DFT results

| crystal | space group | system | functional | remark | vertical photoionization energy (hole release from charge +1) [eV] |
|---|---|---|---|---|---|
| monoclinic HfO2 | #14 | Cd dopant on a Hf site, spin state with total moment 1 μB for defect charge +1 and 0 μB for defect charge 0 | DD-r²SCAN | the same atoms are lower as another defect; the host also self-traps holes; such values missed their lab check | 2.47 |